Simulation summary

[PET-MAD-S 1.6 (machine-learned potential)] Al1 In1 S2 (space group No. 46): volume per atom = 24.2 Å³ per atom
[LDA+SOC] Ca2 Ir1 Zn6 (space group No. 164): volume per atom = 16.6 Å³ per atom